Calculated properties

crystal  space group  case  functional  remark  result
AlIn2P3  #156  -  PBE  -  cell volume per atom 24 Å³ per atom
LaPd2Sb2  P4/nmm  +1% biaxial strain in the (100) plane  optB88-vdW  -  cell volume per atom 24 Å³ per atom
MoSeTe  -  sheet, +1.2% biaxial strain in its plane  MACE-MPA-0 (machine-learned potential)  -  lowest optical-branch frequency at the BZ center (negative for an imaginary mode) 126.3 cm^-1
PtS4Sn  #10  -  SevenNet-0 (machine-learned potential)  doubtful: it includes the strain energy of another functional's geometry  E_f -0.3 eV per atom